DFT results

compound & space group & system & method & remark & result \\
\hline
C10H12Cl2AgN4O2 & P-1 & - & r²SCAN+D3(BJ) & doubtful: a missing or small moment may come from starting with too little spin, or none & density of states within about 0.4 eV of the Fermi energy 0.088 states/eV per atom \\
MoO12W3 & Pmmm & ε_biax = -1.6% in the (010) plane & DFT (r2SCAN) & - & strain energy 10.82 meV per atom; mean in-plane stress (negative in compression) -7.802 GPa \\
GaN2NiZr4 & P-6m2 & constrained to the Ti4NiGaN2 lattice & PBEsol+DMFT & - & long-time d-shell moment in the paramagnet (maximum over sites) 0.045 Bohr magnetons; largest instantaneous d-electron local moment 1.006 Bohr magnetons; mass enhancement m*/m 1.034 \\
La8S3Sb2SeY2 & C2/m & - & PET-OMat-S (machine-learned potential) & - & frequency of the lowest Γ-point optical mode (negative values denote imaginary frequencies) -91.87 cm^-1 \\
VNi6Ge6 & P6/mmm & on the lattice of HfNi6Ge6 & DFT-PBEsol & - & magnetic moment per atom 0.15 μB/atom \\
Au3In3S3SeTe2 & Cm & - & hybrid DFT (HSE06) & - & theoretical band gap 0.00 eV \\
keatite (O2Si) & - & [001]–[110] shear strain: +1.2% & DFT-PBEsol & - & average nearest-neighbor distance 1.616 Å; distance from silicon to the closest atom in its first coordination shell 1.612 Å; maximum distance from Si to its first-shell neighbors 1.626 Å \\
Ba2PtNiSb2 & P-6m2 & - & DFT-PBEsol & - & single-crystal elastic constant C13 31.87 GPa; single-crystal elastic constant C33 75.63 GPa; single-crystal elastic constant C44 24.89 GPa; maximum local spin moment 0.160 Bohr magnetons; Hill-averaged Poisson ratio 0.324; longitudinal sound speed in the polycrystalline material 3.508 km/s \\